Simulation summary

PBEsol run on CdBi2 in I4122 (remark: doubtful) finished: density of states within about 0.4 eV of the Fermi level = 0.259 states/eV per atom
vdW-DF-C09 run on (010) monoclinic La3RuSn surface in #11, 7.2 Å thick layer finished: work function = 1.70 eV
PBEsol run on orthorhombic Pd5Au2Ag in #55, neutral Pd monovacancy (V_Pd) (site 2 of 3), supercell size: 32 atoms, reference: pure elements finished: defect formation energy = 1.32 eV
SCAN run on Si4C3Sn in Cm finished: density of states within about 0.4 eV of the Fermi level = 0.107 states/eV per atom
mBEEF run on monoclinic Mg5In in #12 (remark: doubtful) finished: density of states within about 0.4 eV of the Fermi level = 0.383 states/eV per atom
r2SCAN run on orthorhombic Tl2SnTe5 in #69 finished: lattice constant a = 12.05 Å, lattice constant b = 12.06 Å, lattice constant c = 15.34 Å
HSEsol run on hexagonal NdPtIn in #189 finished: net moment = 1.13 μB/atom
LDA run on monoclinic Na2PdO3 in #12, neutral interstitial Li atom (Li_i), supercell size: 36 atoms, reference: pure elements (remark: doubtful: it includes the strain energy of another functional's geometry) finished: defect formation energy = -0.51 eV
PBEsol run on (100) monoclinic Fe3Pt4Ni2 surface in #12, 7.8 Å thick layer finished: net moment = 1.29 μB/atom
BEEF-vdW run on orthorhombic Ba2Cu3O5 in #71 finished: density of states within about 0.2 eV of the Fermi level = 0.303 states/eV per atom
r2SCAN run on tetragonal MgAl2O4 in #141, substitutional Se impurity at the Mg site (Se_Mg), sublattice concentration 1/4 finished: substitution energy = 8.73 eV
r2SCAN run on Ta3Mo3C5N in P2 finished: transverse speed of sound in a polycrystal = 4.215 km/s, elastic Debye temperature = 629.9 K
PET-MAD-S 1.6 (machine-learned potential) run on tetragonal Ta2Pt in #140 finished: bulk modulus = 215 GPa
LDA run on (110) orthorhombic CaPtH4 surface in #71, 12.0 Å thick layer (remark: doubtful: it includes the strain energy of another functional's geometry) finished: surface energy = 0.49 J/m2
r2SCAN run on (11-20) trigonal Li3AcBi2 surface in #164, 9.5 Å thick layer finished: surface energy = 0.65 J/m2
PBEsol run on (10-10) trigonal MgCd2Se3 surface in #164, 10.3 Å thick layer finished: surface energy = 0.72 J/m2